Computed values

ZrTl₃F₇ (space group R3m)
functional: r2SCAN meta-GGA
EFG Vzz (Tl): 6.90 ×10²¹ V/m²
η of the EFG at Tl: 0.18
EFG Vzz (Zr): -1.39 ×10²¹ V/m²
η of the EFG at Zr: 0.00
magnitude of e²qQ/h at the Zr site: 5.90 MHz
highest ν_NQR(Zr): 1.77 MHz